formula & space group & case & functional & remark & energy of formation [eV per atom] \\
\hline
trigonal S6 Sn2 Zr1 & P$\bar{3}$m1 & - & SG4 & doubtful: it includes the strain energy of another functional's geometry & -0.79 \\
hexagonal Fe2 Sb1 Zr1 & P6$_{3}$/mmc & - & AM05 & not the ground state & -0.28 \\
Co6SnTeSe & I4mm & spins ferromagnetic & hybrid DFT (HSE06) & doubtful: it includes the strain energy of another functional's geometry & 0.05 \\
Sn3S2Te4 & P3m1 & - & TM & doubtful: it includes the strain energy of another functional's geometry & -0.24 \\
rhombohedral Co3 Cr1 Sc2 & R$\bar{3}$m & - & hybrid DFT (HSE06) & - & 0.23 \\
cubic In1 Ni1 Pt1 Ru1 & F$\bar{4}$3m & - & DFT (r2SCAN) & doubtful & 0.03 \\
tetragonal Fe1 Ni4 Pt4 & I4/mmm & - & vdW-DF2 & doubtful: it includes the strain energy of another functional's geometry & 0.03 \\
Sn2GeSi & R3m & - & PET-MAD-S 1.6 (machine-learned potential) & - & 0.13 \\
orthorhombic Nb1 Se1 Ta1 & Imma & - & r2SCAN+D3(BJ)+SOC & doubtful: it includes the strain energy of another functional's geometry & -0.58 \\
CoNi2Al3 & P-3m1 & - & PET-OMat-S (machine-learned potential) & - & -0.62 \\
tetragonal Cu1 Ir4 V4 Zn3 & I4mm & - & r2SCAN-L & doubtful: it includes the strain energy of another functional's geometry & -0.38 \\
Sr3Ga3Si2SbO14 & P321 & - & DFT (PBEsol) & - & -2.57 \\
orthorhombic Al1 As3 Ga4 Sb2 & Imm2 & - & DFT (r2SCAN) & - & -0.35 \\
orthorhombic Co1 Ni5 Pt6 & Immm & - & DFT (r2SCAN) & - & -0.14 \\
orthorhombic Al2 As1 In8 P1 Sb8 & C222 & - & GAM & doubtful: it includes the strain energy of another functional's geometry & 0.07 \\
hexagonal Ni1 Si1 Zr1 & P6$_{3}$mc & - & RPA@r2SCAN & - & -0.83 \\